Calculated properties

RPBE ΔSCF on r2SCAN+rVV10 geometries gives a surface Cu atom (bonded to 9 Cu, and to Cl of the adsorbate; 0.1 Å above the adsorbate-free surface's top heavy atom; one of 3 alike) beside the adsorbed product of the step MoO2Cl2 → MoO2Cl* + Cl* on bare Cu(111) surface (1.14 nm⁻² coverage) (remark: its lab check passed, but had no case like this; the product may have lower forms) a Cu 2p3/2 core-electron binding energy (CEBE) from EF on a scale anchored to one measured line of 932.58 eV and a ΔBE(Cu 2p3/2) vs. the substrate peak of -0.23 eV.